DFT results

Be3Ti [R-3m], [11-20] axis strained uniaxially by +1.6% / PBEsol / volume per atom: 10.1 Å³/atom